DFT results

## PdRhScMg (110) (F-43m), thickness t = 8.9 Å
optB86b-vdW results
remark: doubtful
density of electronic states g(E) within roughly 0.2 eV on either side of the Fermi level: 0.493 states/eV per atom

## RhFeNb6 (Pm-3), neutral V_{Fe}, 32-atom simulation cell
HSE03 results
density of electronic states g(E) within roughly 0.4 eV on either side of the Fermi level: 0.665 states/eV per atom

## BeSr2P2 (Cmc21), neutral P_{Be}, relative to the pure elements, supercell of 30 atoms
PBEsol results
energy of formation: 0.79 eV

## Hg3Zn5S3Se5 (P3m1)
HSE06 results
calculated widest DOS gap near the Fermi level EF: 0.878 eV
calculated gap between the highest occupied and lowest unoccupied levels: 0.878 eV

## Sn3ZrS8 (P3m1), Pb_{Sn} (site 3 of 3), dopant: Pb, 11.1%
vdW-DF-C09 results
calculated widest DOS gap near the Fermi level EF: 0.765 eV
calculated gap between the highest occupied and lowest unoccupied levels: 0.765 eV

## Ag5Se (10-10) (P-62m), thickness t = 4.4 Å
LDA results
remark: doubtful: it includes the strain energy of another functional's geometry
surface formation energy: 1.24 J m-2

## Cs2PtCl2Br2 (Pmm2), Te substituting for Br, 1 in 8
LDA results
net spin magnetic moment per cell: 1 μ_B
highest spin magnetic moment among all atomic sites: 0.275 μ_B

## AuTe2Br (P1)
rVV10 results
incompressibility: 35 GPa